Calculations on monoclinic C5H4O3 (P21/c) (under 8 GPa pressure) with DD-PBE0 yield a theoretical band gap of 5.4 eV. With hybrid DFT (HSE06), we obtain for cubic perovskite RbHgF3 (Pm-3m) a theoretical band gap of 2.3 eV. When GaCr2C (P63/mmc) is measured, the band gap is 0 eV (Cr2AlC type, a metal, no gap). Calculations on GaCr2C MAX phase with PBEsol+DMFT yield a theoretical band gap of 0.0 eV. With DFT (PBEsol), we obtain for orthorhombic Nb6PbS16 (Amm2) (under 4 GPa pressure) a theoretical band gap of 0.0 eV.